Calculated properties

At the r²SCAN+rVV10 level, C8H20Cl5Hg2N (space group P-1) shows a volume of 11.1 Å³/atom.
At the r²SCAN+rVV10 level, Cs2AuBr4 (space group P4/mmm) shows a volume of 41.3 Å³/atom.